transition-state theory on optB88-vdW//r2SCAN+rVV10 (no better than guessing on published processes) run on clean Mo(110) vs. β-Si₃N₄(0001) bearing 6.0 OH/nm² and 6.0 NH/nm², initial uptake of MoCl5 after the inhibitor butanal (100 Pa; a full layer wherever it stays), partial pressure of the precursor: 10 Pa (remark: r2SCAN+rVV10 missed its lab check on sticking probabilities; first steps on ideal surfaces, not a film's selectivity; the limits are for a further step that takes 1 s or no time; the slab has a lower form; this approach missed its lab check on selectivity; uptake on Mo(110) is rough; uptake on hydroxylated Si3N4 may be too high) finished: lower limit of the base-10 logarithm of the rate of uptake on Mo(110) relative to that on hydroxylated Si₃N₄ at 250 °C = -3.0, lower limit of the base-10 logarithm of the rate of uptake on Mo(110) relative to that on hydroxylated Si₃N₄ at 400 °C = -2.2, lower limit of the base-10 logarithm of the rate of uptake on Mo(110) relative to that on hydroxylated Si₃N₄ at 550 °C = -4.3, upper-bound log₁₀ uptake-rate ratio, Mo(110)/hydroxylated Si₃N₄, at 250 °C = 4.1, upper-bound log₁₀ uptake-rate ratio, Mo(110)/hydroxylated Si₃N₄, at 400 °C = 2.3, upper-bound log₁₀ uptake-rate ratio, Mo(110)/hydroxylated Si₃N₄, at 550 °C = 1.8